Calculated properties

According to LAK on r2SCAN geometries, a Zn atom (bonded to 5 O; 3.53 Å from the defect) at interstitial H (charge -1; as H on metal; nearest metals Zn at 1.6 Å, Zn at 1.8 Å, Ga at 3.1 Å, Ga at 3.2 Å and Zn at 3.3 Å) in amorphous Ga-Zn mixed oxide with a molar Ga-to-Zn ratio of 1:1 (remark: such values missed their lab check; a learned potential made the glass; usually not the lowest form at this charge) has a quadrupole coupling C_Q of ⁶⁷Zn of 17.7 MHz. At the r2SCAN level, a Zn atom (bonded to 4 O; to 5 O without the defect; 2.03 Å from the defect) at an O vacancy holding one H (charge +1; as H on metal; the missing O was bonded to 4 Zn; nearest metals Zn at 1.9 Å, Zn at 2.0 Å, Zn at 2.0 Å, Zn at 2.4 Å and Zn at 3.1 Å) in amorphous Ga-Zn mixed oxide with a molar Ga-to-Zn ratio of 1:5 (remark: such values missed their lab check; a learned potential made the glass) shows a quadrupole coupling C_Q of ⁶⁷Zn of -23.1 MHz and a field-gradient asymmetry η of 0.70. According to r2SCAN, a Zn atom (bonded to 4 O; 2.41 Å from the defect) at interstitial H (charge -1; as a hydroxyl; nearest metals Zn at 2.4 Å, Zn at 2.6 Å, Zn at 2.7 Å, Zn at 2.9 Å and Zn at 3.0 Å) in amorphous In-Zn oxide (In:Zn = 1:5) (remark: such values missed their lab check; a learned potential made the glass; it may ionize in a larger cell; metals trap two of the electrons, and in HSE06 such forms are almost never as stable as charge +1) has a quadrupole coupling C_Q of ⁶⁷Zn of 16.5 MHz and a field-gradient asymmetry η of 0.80. According to LAK on r2SCAN geometries, a Zn atom (bonded to 4 O at 1.95 to 2.00 Å) in amorphous In-Zn mixed oxide with a molar In-to-Zn ratio of 1:2 (defect-free, melt-quenched sample 3) (remark: such values missed their lab check; a learned potential made the glass) has a quadrupole coupling C_Q of ⁶⁷Zn of -19.3 MHz.